{"compound": "bare ruthenium(0001)", "system": "reaction Ru(EtCp)2 → C14H17Ru* + H* (by C-H scission; Ru(EtCp)2 = bis(ethylcyclopentadienyl)ruthenium) at a full inhibitor layer of butyl(dimethylamino)dimethylsilane (bound by SiMe2(nBu)(NMe2) → SiC8H20N* + ½ H2; 1.9 per nm²), less one molecule per cell,, A = 1.57 nm² per cell", "method": "r2SCAN+rVV10", "remark": "an unconfirmed saddle; the inhibitors move aside, over an unknown barrier", "transition-state Bader charge of the reacting Ru atom [e]": 0.08, "transition-state Bader charge of the reacting C atom [e]": -0.29, "transition-state Bader charge of the reacting H atom [e]": 0.00}